* Zr<sub>3</sub>Ti<sub>5</sub>PN<sub>7</sub> in C222, mid pair: HSE06 (remark: doubtful: it includes the strain energy of another functional's geometry) pair interaction energy E<sub>int</sub> (negative values indicate attraction) 0.790 eV